According to PBEsol on HSE06 geometries, an In-on-P antisite in zinc-blende indium phosphide (charge 0, spin 1, about C3v symmetry, nucleus: In with 4 P at 2.54 to 2.56 Å, 6.56 Å from the atom with the most spin, mean of 3 alike) (remark: the isotropic part lacks core polarization) has an isotropic ¹¹⁵In hyperfine coupling a of 18.6 MHz and an axial ¹¹⁵In hyperfine coupling b (A∥ = a + 2b) of 2.21 MHz.
According to DFT-HSE06, a substitutional Os impurity at the In site in bixbyite indium oxide (Ia-3, no. 206) (charge +1, spin 1, on the In site with 6 O at a mean 2.18 Å, about Ci symmetry, nucleus: In with 6 O at 2.12 to 2.22 Å, 3.83 Å from the atom with the most spin, mean of 4 alike) (remark: rough, as it's sensitive to the k-mesh; the isotropic part lacks core polarization) has an isotropic ¹¹⁵In hyperfine coupling a of 6.68 MHz and an axial ¹¹⁵In hyperfine coupling b (A∥ = a + 2b) of 0.53 MHz.